1. Mg₃Zn₂STe₄ (R3m): r²SCAN mean atomic volume 29.6 A^3/atom
2. CsHgNO₃Cl₂ (P6₃/mmc), -0.5% isotropic strain within the (101̄0) plane: r²SCAN mean atomic volume 21.6 A^3/atom
3. BaLaP₂O₈ (P3̄m1): GGA-PBEsol mean atomic volume 16.9 A^3/atom
4. CaPt₂ZnGe (P4/nmm): r2SCAN+D3(BJ) mean atomic volume 18.1 A^3/atom
5. AgCuCdSiTe4 (I-4), +1.6% biaxial strain in the (001) plane: r²SCAN mean atomic volume 30.0 A^3/atom
6. Nb2C (P-3m1), +2% biaxial strain in the (11-20) plane: GGA-PBEsol mean atomic volume 14.2 A^3/atom
7. PtAg₃Cu₄ (Pmm2): r²SCAN mean atomic volume 14.2 A^3/atom
8. Mg₂AgGaSeO₃ (Cm): SevenNet-0 (machine-learned potential) mean atomic volume 15.5 A^3/atom
9. NaBe₄As₃ (P4/mmm): r²SCAN mean atomic volume 16.4 A^3/atom
10. SrCaPd₈Sn₄ (I422): r²SCAN mean atomic volume 20.0 A^3/atom
11. Sr₃ZrFe₂O₉ (P4/mmm): SevenNet-l3i5 (machine-learned potential) mean atomic volume 13.0 A^3/atom
12. InGa2 (I4/mmm), +3% uniaxial strain along [100]: r²SCAN mean atomic volume 20.8 A^3/atom
13. AuCu₇ (Fm3̄m): OFR2 mean atomic volume 12.2 A^3/atom
14. ZrTiSe₂Te₂ (P3m1), at 4.5 gigapascals: r2SCAN+D3(BJ) mean atomic volume 23.7 A^3/atom
15. La₄Ni₆Au₂SiGe₇ (I4̄2m), -1% isotropic strain within the (001) plane: PET-OMAD-S (machine-learned potential) mean atomic volume 17.2 A^3/atom
16. LaYAl₂O₆ (Imm2), at 12 gigapascals: LAK mean atomic volume 10.2 A^3/atom